Calculated properties

## ZrGdTeI5 [P1]
DFT-r2SCAN results
density: 4.88 g/cm³
energy above competing phases: 55 meV/atom
cohesive energy: 3.58 eV/atom

## BiSeCl [Pnma]
r2SCAN+D3 results
density: 6.39 g/cm³
energy above competing phases: 6 meV/atom

## HgSe [R-3]
DFT-r2SCAN results
density: 6.67 g/cm³
energy above competing phases: 58 meV/atom
cohesive energy: 1.70 eV/atom
measured: HgSe (F-43m): cohesive energy 1.82 eV per atom (298 K); HgSe (zinc blende, F-43m): density 8.11 g/cm³

## matlockite-type BaClF [P4/nmm]
DFT-r2SCAN results
density: 4.53 g/cm³
energy above competing phases: -54 meV/atom
cohesive energy: 5.04 eV/atom
measured: density 4.51 g/cm³ (tetragonal, 291 K)